We ran PBEsol on r²SCAN+rVV10 geometries on SrTiO3 (perovskite, 8 f.u. cell, 4 Nd in place of Sr, 4 Al in place of Ti) (disorder modeled by one SQS, zero external stress, Cc space group, a ≤ b ≤ c in pseudocubic notation) (remark: not checked against measurements) and found that its site-averaged aa component of the O Born effective charge tensor is -2.65 e, its site-averaged b-axis Born effective charge of oxygen is -2.74 e and its mean Born effective charge Z*cc of O is -2.74 e.

When perovskite CaTiO3 with 1 Mg_Ti and 1 W_Ti substitutions in 8 formula units (minimum-energy configuration among those sampled, fully optimized, P1 symmetry, a ≤ b ≤ c in pseudocubic notation) is calculated with PBEsol on r²SCAN+rVV10 geometries (remark: not checked against measurements), the site-averaged aa component of the O Born effective charge tensor is -2.90 e, the site-averaged b-axis Born effective charge of oxygen is -2.90 e and the mean Born effective charge Z*cc of O is -2.87 e.

We ran PBEsol on r²SCAN+rVV10 geometries on perovskite-phase KNbO3 ((110) epitaxial film at a biaxial misfit strain of 0%, R3m phase, pseudocubic axes chosen so that a ≤ b) (remark: not checked against measurements; one mode may be slightly unstable) and found that its site-averaged aa component of the O Born effective charge tensor is -3.03 e, its site-averaged b-axis Born effective charge of oxygen is -3.03 e and its mean Born effective charge Z*cc of O is -3.04 e.

When Bi/K co-doped perovskite SrHfO3 (1 Bi_Sr + 1 K_Sr per 8 f.u.) (most stable configuration found, stress-free, Pm symmetry, pseudocubic setting (a ≤ b ≤ c)) is calculated with PBEsol on r²SCAN+rVV10 geometries (remark: not checked against measurements), the site-averaged aa component of the O Born effective charge tensor is -2.78 e, the site-averaged b-axis Born effective charge of oxygen is -2.76 e and the mean Born effective charge Z*cc of O is -2.77 e.

We ran PBEsol on r²SCAN+rVV10 geometries on perovskite LaLuO3 ((111) film at -2% biaxial strain, space group P21/c, pseudocubic axes a ≤ b ≤ c) (remark: not checked against measurements) and found that its site-averaged aa component of the O Born effective charge tensor is -2.54 e, its site-averaged b-axis Born effective charge of oxygen is -2.72 e and its mean Born effective charge Z*cc of O is -2.72 e.

We ran PBEsol on r²SCAN+rVV10 geometries on a coherent periodic TiO2/GeO2 multilayer in the anatase structure with (001)-oriented layers (alternating layers 2 and 1 cation planes thick, no external stress, C2/c structure, ideal anatase setting with a ≤ b) (remark: not checked against measurements) and found that its site-averaged aa component of the O Born effective charge tensor is -2.77 e, its site-averaged b-axis Born effective charge of oxygen is -2.77 e and its mean Born effective charge Z*cc of O is -2.49 e.